First-principles data

ωB97M-V/SMD//B3LYP-D4 predicts that the oxidation of the Ga–As bond in the GaAs cluster model Ga(OH)2(H2O)-AsH2 by H2O2 in aqueous solution (1 M etchant, +3 explicit H2O, multi-step oxidation) (remark: this method missed its lab check; B3LYP-D4 and ωB97M-V disagree, so the saddle may be misplaced; probably too high, as this functional overestimates saddles with a long O-O bond; the metal has fewer neighbors than in many solids, so may react far more easily than its film; the metal may hold too few waters; ωB97M-V's barriers on metals are below measured ones) has a zero-point vibrational energy (ZPVE) contribution to the Gibbs energy of activation at 25 °C of -8.1 kJ/mol, a ΔH‡_thermal (25 °C, excl. ZPE) of 0.7 kJ/mol and a −TΔS‡ at 25 °C of -0.7 kJ/mol.